Simulation summary

crystal	space group	theory	remark	result
TlCrP2O7	P21/c	r2SCAN+U	-	max. atomic moment 2.41 μB; magnetisation μ_0M 0.00 T; energy gain of the FM state over the most stable alternative spin configuration -1 meV per magnetic atom
Ba3RuO6	P2_1/c	r2SCAN	-	max. atomic moment 1.05 μB; magnetisation μ_0M 0.00 T; energy gain of the FM state over the most stable alternative spin configuration -1 meV per magnetic atom
BaLaO	P4/nmm	r2SCAN	the magnetic order is undecided	max. atomic moment 0.13 μB; magnetisation μ_0M 0.07 T; absolute value of the spin polarization at E_F 15 %
Co3N	P6322	r2SCAN	-	max. atomic moment 1.35 μB; magnetisation μ_0M 0.00 T; absolute value of the spin polarization at E_F 0.00 %; energy gain of the FM state over the most stable alternative spin configuration -21 meV per magnetic atom